Simulation summary

[HSE] N vacancy close to the interface between SiO₂ and the underlying Si₃N₄, 3.1 Å into the amorphous Si3N4 from interface 1, at a site bonded to 3 Si (remark: one site in one model; the glass itself may hold the carrier; not converged with the cell's size; this method missed its lab check): ε(-3/-4) − E_VBM, a-Si₃N₄ = 4.10 eV, depth of the (-3/-4) defect level below the conduction band edge of amorphous Si₃N₄ = 0.35 eV, ε(-3/-4) − E_VBM, a-SiO₂ = 6.51 eV, depth of the (-3/-4) defect level below the conduction band edge of amorphous SiO₂ = 0.96 eV